| compound | space group | case | theory | result | measured |
|---|---|---|---|---|---|
| BiMnB2O6 | P-1 | - | r²SCAN+U | DOS effective mass md* of the conduction band 2.5 m0; effective density of states in the conduction band at 300 K 1e+20 cm⁻³; splitting between the lowest CB and the next like-spin CB 1.98 eV; effective mass (holes) 1.6 m0; hole density-of-states effective mass 1.9 m0; 300 K effective density of valence-band states NV 6.8e+19 cm⁻³ | - |
| Pt6Ba2SbP | C2/m | 121Sb Mössbauer spectroscopy | r2SCAN | isomer shift at Sb nuclei (InSb standard) 3.03 mm/s; Sb quadrupole coupling constant 2.43 mm/s; Sb-site Vzz -5.54 ×10²¹ V/m²; asymmetry parameter of the electric field gradient at Sb 0.66 | - |
| SrAg2Br4 | C2/m | - | r²SCAN+rVV10 | V/N 30.9 A^3/atom | - |
| GaBaSbS4 | P2_1/m | - | HSE06 | calculated band gap 3.07 eV | - |
| Mn3KCs2Cl9 | R3m | - | r²SCAN+U+rVV10 shifted to the HSE06 gap | direct absorption edge (α = 1 μm⁻¹) 5.30 eV; calculated absorption threshold measured from the band-gap energy 0.00 eV; direct absorption edge (α = 10 μm⁻¹) 6.05 eV; coefficient of direct absorption for 589 nm light 0.00 per μm; limiting efficiency of a 0.5-micrometre-thick solar cell based on the direct absorption spectrum 0.0 % | - |
| PtThAs | P3m1 | - | r2SCAN | density of states at the Fermi level 0.61 per eV per atom | - |
| Cs2TeO4 | Pnma | - | r2SCAN | energy separation between the two highest valence bands 0.00 eV | - |
| Sn2PdRuSr | P4/nmm | - | r2SCAN | hyperbolic bandwidth 0.00 eV; average interband contribution to Im(ε) in the 800–2500 nm range 31 | - |
| NiTb3Si2 | Pnma | - | r2SCAN | nearest-neighbour Ni–Si distance 2.44 Å; nearest-neighbour Tb–Ni distance 2.81 Å | - |
| Ir6MoTi5 | Immm | - | r2SCAN | reflectance at 450 nm 58 %; reflectance at 550 nm 59 %; reflectance at 633 nm 59 %; reflectance at 650 nm 59 % | - |
| NiSr2TeO6 | P2_1/c | - | r²SCAN+U | energy above the convex hull 0.0 meV/atom; ρ 6.11 g/cc; energy of formation including the spin-orbit interaction -2.221 eV/atom | NiSr2TeO6 (monoclinic distorted perovskite, C2/m): density = 6.15 g/cm³ (X-ray density, X-ray diffraction) |
| AlZn2La2 | C2/m | - | r2SCAN | V/N 24.8 A^3/atom | - |
| ZrMoO4 | I41/amd | - | HSE06 | size of the largest magnetic moment inside any molybdenum atomic sphere 1.29 Bohr magnetons | - |
| MnCu2S3 | Fdd2 | - | r2SCAN | V/N 18.2 A^3/atom | - |
| GaCe3Br3 | Pm-3m | - | r²SCAN+rVV10 | 5d-projected electron count per Ce site in the occupied bands 1.9; occupied Ce 5d band centre relative to EF -2.71 eV; 4f-projected electron count per Ce site in the occupied bands 1.2; occupied Ce 4f band centre relative to EF -0.71 eV; 4s-projected electron count per Ga site in the occupied bands 1.2; occupied Ga 4s band centre relative to EF -5.77 eV | - |
| ZrCo6Ga5 | Cmmm | - | r2SCAN | ρ × λ (worst axis) 50.9 ×10⁻¹⁶ Ω m² | - |
| Ga4Ir4LaCa | P4/mmm | - | r2SCAN | 5d-projected electron count per La site in the occupied bands 2.0; occupied La 5d band centre relative to EF -3.11 eV; 4f-projected electron count per La site in the occupied bands 0.2; occupied La 4f band centre relative to EF -2.05 eV; 5d-projected electron count per Ir site in the occupied bands 8.1; occupied Ir 5d band centre relative to EF -2.63 eV | - |
| CuBiGe2S6 | C2/c | - | r2SCAN | electron mass in a direction 19° away from the perpendicular to the b–c plane 0.39 m0; effective mass mn* for electrons 19° away from the c axis 0.56 m0; effective mass of electrons along the crystallographic b axis 0.62 m0 | - |
| Al4Ga2Ca | P4_2/mnm | - | r2SCAN | nearest-neighbour Ga–Al distance 2.58 Å; nearest-neighbour Ca–Ga distance 3.15 Å | - |
| PtFe2V | P4/mmm | - | r2SCAN | formation energy -0.32 eV/atom | - |
| SrCd3C4O12 | R32 | - | r2SCAN | energy separation between the two highest valence bands 0.19 eV | - |
| ScGdH2Cl4 | P-6m2 | - | r²SCAN+rVV10 | Gd-site Vzz 11.5 ×10²¹ V/m²; asymmetry parameter of the electric field gradient at Gd 0.01; Gd quadrupolar coupling constant CQ (absolute value) 352 MHz; highest-frequency Gd NQR line 176 MHz; Sc-site Vzz 2.36 ×10²¹ V/m²; asymmetry parameter of the electric field gradient at Sc 0.00 | - |
| Ir4Ge3Si | Pm | - | r2SCAN | incompressibility 192 GPa | - |
| RhSc2Si | Amm2 | - | r2SCAN | V/N 18.0 A^3/atom | - |